Computed values

According to r²SCAN, Ga on Al's site next to Zr on Al's site in wurtzite AlN in P63mc (charge +1, atom: N with 2 Al at 1.90 Å, 1 Ga at 1.97 Å and 1 Zr at 2.06 Å, 2.0 Å from the defect) has a N Bader charge q (ground state) of -2.03 e and a Δq_Bader(N) relative to the pristine bulk of 0.38 e.